We ran DFT-r2SCAN on orthorhombic Zn3Be4O7 (Cmc21) and found that its magnetic moment per atom is 0.00 μ_B/atom. When the (10-1) surface of Mg3Cu2 (C2/m) is calculated with DFT (LDA), the surface energy per unit area is 0.98 J/m². When K14Ni8Sn9O32 (P1) is calculated with r2SCAN+U, the magnetic moment per atom is 0.00 μ_B/atom. When orthorhombic Sc2Zr17Cu6Ga3Si25S4 (Amm2) is calculated with DFT (LDA), the calculated bandgap is 0.00 eV.